{"compound": "non-crystalline HfO2 with 6.7 surface OH groups per square nanometer", "system": "reaction O-[C3H9Si]* + HfCp(OMe)3 → O-Hf(C5H5)(OMe)2* + [C3H9Si]OMe (HfCp(OMe)3 = (cyclopentadienyl)trimethoxohafnium) at a full inhibitor layer of (dimethylamino)trimethylsilane (bound by SiMe3(NMe2) + H* → SiC3H9* + C2H7N; 2.5 per nm²), less one molecule per cell,, 1.19 nm² surface unit cell, gas-phase pressure of 10 Pa", "method": "transition-state theory on optB88-vdW//r²SCAN+rVV10", "remark": "not checked against measurements; from a constrained structure, not a true saddle; one patch of a glass that a learned potential made; with estimated vibrations", "log10 of the first-order rate constant for reaction of the adsorbed species, in s⁻¹, at 250 °C": 0.4}